DFT results

Compound; Symmetry; Case; Method; Remark; log10 of the equilibrium concentration of dissolved He in atoms per host atom at 100 °C; log10 of the equilibrium concentration of dissolved He in atoms per host atom at 400 °C; log10 of the equilibrium concentration of dissolved He in atoms per host atom at 800 °C
Ti; P63/mmc; interstitial He, under 1 bar of He, if no compound forms; RPBE on rescaled r2SCAN geometries; not checked against measurements; -47.4; -29.0; -20.4
tetragonal tantalum (Ta); P42/mnm, tetragonal; helium at an interstitial site, in equilibrium with helium at 1 bar, assuming no compound precipitates; RPBE on rescaled r2SCAN geometries; not checked against measurements; -52.2; -31.8; -22.3